Simulation summary

With HSE06 on r²SCAN geometries, we obtain for an In atom (bonded to 5 O; to 6 O without the defect; 2.64 Å from the defect) at an O vacancy (charge +2; the missing O was bonded to 3 In and 1 Ga; nearest metals Ga at 2.1 Å, In at 2.3 Å, In at 2.6 Å, In at 2.6 Å and Ga at 3.3 Å) in reduced-density amorphous InGaZnO<sub>4</sub> (ρ = 5.53 g cm⁻³) (remark: such values missed their lab check, which had only other elements; a learned potential made the glass; includes a lasting rearrangement of the glass) a ¹¹⁵In nuclear quadrupole coupling constant (C_Q) of 454 MHz.